Simulation summary

When a titanium substitutional on aluminum complexed with a silicon substitutional on aluminum in w-AlN (charge +1, C1 symmetry, atom: the defect's Si, with 4 N as neighbours) is calculated with RPBE at r2SCAN's lattice, the ωE (stiffest axis, all other atoms clamped) is 564 cm⁻¹.